## CoCu (R-3m, rhombohedral), (11-20) slab, film 7.4 angstroms in thickness
rev-vdW-DF2 results
density of states within about 0.2 eV of the Fermi level: 0.784 states/eV per atom
spin polarisation near the Fermi level: -51.38 %
largest spin moment on one atom: 1.794 μB

## TaNi4Ga (C2/m, monoclinic)
r2SCAN results
density of states within about 0.2 eV of the Fermi level: 0.515 states/eV per atom

## NiSn2 (Pnma), (010) surface, 8.0 Å film
HSE06 results
density of states within about 0.2 eV of the Fermi level: 0.422 states/eV per atom

## CrCo2 (Cmcm, orthorhombic), (010) slab, film 12.8 angstroms in thickness
AM05 results
density of states within about 0.2 eV of the Fermi level: 1.210 states/eV per atom
spin polarisation near the Fermi level: -5.93 %
largest spin moment on one atom: 0.949 μB

## CaSc4Ga5 (P4/mmm, tetragonal), (110) slab, film 9.5 angstroms in thickness
PBEsol results
density of states within about 0.2 eV of the Fermi level: 0.609 states/eV per atom

## Tc2P3 (C2/m, monoclinic), (100) slab, film 5.1 angstroms in thickness
r2SCAN+SOC results
density of states within about 0.2 eV of the Fermi level: 0.533 states/eV per atom

## Ti2Ge (I4/mmm, tetragonal), (001) slab, film 7.1 angstroms in thickness
PBEsol results
density of states within about 0.2 eV of the Fermi level: 1.439 states/eV per atom

## La2AgGa2 (P4/mbm, tetragonal), (100) slab, film 14.2 angstroms in thickness
LDA results
density of states within about 0.2 eV of the Fermi level: 1.034 states/eV per atom